compound  system  method  remark  result
wurtzite ZnO alloyed with Ca at 8.33% of the cation sites  (0001) epitaxial film, +2% biaxial strain, alloy modeled by one Zn44Ca4O48 SQS, polarization reversal of 48 formula units along the lowest path found without constraints  r²SCAN  not checked against measurements  switching barrier 43.9 meV per formula unit
wurtzite AlN alloyed with Fe at 16.7% of the cation sites  zero external stress, single Al40Fe8N48 SQS cell, lowest-lying free (unconstrained) switching path found, 48-f.u. cell  r2SCAN+rVV10  not checked against measurements; an electronic state is unsure  switching barrier 86.9 meV per formula unit
polar orthorhombic ZrO2 (space group 29) with cation-site Nd at 6.25% and compensating O vacancies on 1.56% of the O sublattice  (111) film, -2% biaxial strain, Zr30Nd2O63 SQS cell, homogeneous polarization switching via Pbcm with O crossing the cation planes  HSE06 on r2SCAN+rVV10 geometries  not checked against measurements  switching barrier 146.5 meV per formula unit
wurtzite-structure ZnO containing 16.7 at.% lithium and 16.7 at.% scandium relative to total cations  unstressed, one Zn32Li8Sc8O48 SQS, uniform polarity inversion across the flat-layer hexagonal state  GGA-PBEsol  not checked against measurements  switching barrier 30.6 meV per formula unit; energy of the reversed state relative to the start, with the dopants left in place 3.1 meV per formula unit; spontaneous polarization (half the charge switched along c) 68.6 μC/cm²
wurtzite-structure GaN containing 16.7 at.% calcium and 16.7 at.% titanium relative to total cations  (0001) epitaxial film, 0% biaxial strain, alloy modeled by one Ga32Ca8Ti8N48 SQS, polarization reversal of 48 formula units along the lowest path found without constraints  r²SCAN  not checked against measurements  switching barrier 69.8 meV per formula unit
wurtzite ZnO alloyed with Be at 8.33% of the cation sites  (0001)-oriented film at -3% epitaxial strain, biaxial, one Zn44Be4O48 special quasirandom structure, uniform switching through the hexagonal layered (h-BN-type) phase  r2SCAN+rVV10  not checked against measurements  switching barrier 362.3 meV per formula unit; energy of the reversed state relative to the start, with the dopants left in place 0.1 meV per formula unit; spontaneous polarization (half the charge switched along c) 101.4 μC/cm²
Pca2₁ HfO2 with 6.25% Sn on the cation sites  (001) epitaxial film, 0% biaxial strain, alloy modeled by one Hf30Sn2O64 SQS, polarization reversal of 32 formula units along the lowest path found without constraints  HSE06 on r2SCAN+rVV10 geometries  not checked against measurements  switching barrier 42.9 meV per formula unit
wurtzite-structure GaN containing 16.7 at.% zinc and 16.7 at.% silicon relative to total cations  (0001)-oriented film at -2% epitaxial strain, biaxial, one Ga32Zn8Si8N48 special quasirandom structure, uniform switching through the hexagonal layered (h-BN-type) phase  GGA-PBEsol  not checked against measurements  switching barrier 605.0 meV per formula unit; energy of the reversed state relative to the start, with the dopants left in place 1.9 meV per formula unit; spontaneous polarization (half the charge switched along c) 145.3 μC/cm²
polar orthorhombic ZrO2 (space group 29) with cation-site Gd at 12.5% and compensating O vacancies on 3.12% of the O sublattice  (001) epitaxial film, +2% biaxial strain, alloy modeled by one Zr28Gd4O62 SQS, polarization reversal of 32 formula units along the lowest path found without constraints  r2SCAN+rVV10  not checked against measurements; a more distorted form of the stress-free polar phase is lower  switching barrier 17.3 meV per formula unit
wurtzite-type BeO  stress-free, lowest unconstrained path found for polarization reversal in 48 formula units  GGA-PBEsol  not checked against measurements  switching barrier 60.2 meV per formula unit
Pca21 Hf0.5Zr0.5O2 with Se replacing 6.25% of the anions  zero external stress, single Hf16Zr16O60Se4 SQS cell, lowest-lying free (unconstrained) switching path found, 32-f.u. cell  r2SCAN+rVV10  not checked against measurements; the path passes a structure below both polar states  switching barrier 11.0 meV per formula unit
polar orthorhombic Hf0.5Zr0.5O2 (space group Pca2₁)  (011) thin film, in-plane biaxial strain +3%, one Hf16Zr16O64 quasirandom supercell, homogeneous ferroelectric switching along the polar/spacer layer-exchange path  r²SCAN  not checked against measurements  switching barrier 23.2 meV per formula unit; spontaneous polarization (half the charge switched along c) 40.6 μC/cm²
polar orthorhombic (Pca21) ZrO2 with Sc on 6.25% of the cation sites and Mo on 3.12% of the cation sites  stress-free, one quasi-random Zr29Sc2MoO64 cell, uniform polarization reversal through the tetragonal structure  GGA-PBEsol  not checked against measurements  switching barrier 33.7 meV per formula unit; energy of the reversed state relative to the start, with the dopants left in place -0.6 meV per formula unit; spontaneous polarization (half the charge switched along c) 53.8 μC/cm²
polar orthorhombic (Pca21) Hf0.5Zr0.5O2 with Ba on 6.25% of the cation sites and Ta on 12.5% of the cation sites  stress-free, one quasi-random Hf13Zr13Ta4Ba2O64 cell, uniform polarization reversal through the tetragonal structure  r²SCAN  not checked against measurements  switching barrier 36.7 meV per formula unit; energy of the reversed state relative to the start, with the dopants left in place -19.0 meV per formula unit; spontaneous polarization (half the charge switched along c) 48.0 μC/cm²
wurtzite-structure AlN containing 8.33 at.% magnesium and 8.33 at.% titanium relative to total cations  (0001)-oriented film at +1% epitaxial strain, biaxial, one Al40Mg4Ti4N48 special quasirandom structure, uniform switching through the hexagonal layered (h-BN-type) phase  HSE06 on r2SCAN+rVV10 geometries  not checked against measurements  switching barrier 246.8 meV per formula unit
wurtzite Al0.75Sc0.25N with Hf on 2.08% of the cation sites and C on 2.08% of the anion sites  stress-free, one quasi-random Al35Sc12HfCN47 cell, lowest unconstrained path found for polarization reversal in 48 formula units  r2SCAN+rVV10  not checked against measurements  switching barrier 68.9 meV per formula unit